r2SCAN shifted to the HSE06 gap run on Mg3(PO4)2 (P-1) finished: refractive index at 589 nm (at 55° from a) = 1.60, refractive index at 589 nm (at 12° from b) = 1.61, refractive index at 589 nm (at 36° from c) = 1.61
r2SCAN+rVV10 shifted to the HSE06 gap run on orthorhombic RbErZnS3 (Cmcm, no. 63) finished: refractive index at 589 nm (along a) = 2.28, refractive index at 589 nm (along b) = 2.17, refractive index at 589 nm (along c) = 2.29
r2SCAN+rVV10 shifted to the HSE06 gap run on orthorhombic Cs2MgSe2 (Ibam, no. 72) finished: refractive index at 589 nm (along a) = 2.04, refractive index at 589 nm (along b) = 2.04, refractive index at 589 nm (along c) = 2.07
r2SCAN+rVV10 shifted to the HSE06 gap run on monoclinic C12H15ClO3 (P21, no. 4) finished: refractive index at 589 nm (at 6° from c) = 1.66, refractive index at 589 nm (nearly perpendicular to the bc plane) = 1.68, refractive index at 589 nm (along b) = 1.71
r2SCAN shifted to the HSE06 gap run on monoclinic Rb2Rh(CO3)2 (C2/m, no. 12) finished: refractive index at 589 nm (nearly perpendicular to the ab plane) = 1.63, refractive index at 589 nm (at 6° from a) = 1.67, refractive index at 589 nm (along b) = 1.94
r2SCAN shifted to the HSE06 gap run on rhombohedral Na4CePu3S8 (R-3m, no. 166) finished: refractive index at 589 nm (across c) = 2.48, refractive index at 589 nm (along c) = 2.11
r2SCAN+rVV10 shifted to the HSE06 gap run on K2TeBr4 (I4/mmm) finished: refractive index at 589 nm (across c) = 2.30, refractive index at 589 nm (along c) = 1.71
r2SCAN+rVV10 shifted to the HSE06 gap run on C16H10O4 (P21/c) finished: refractive index at 589 nm (at 28° from c) = 1.90, refractive index at 589 nm (at 53° from a) = 2.54, refractive index at 589 nm (along b) = 2.59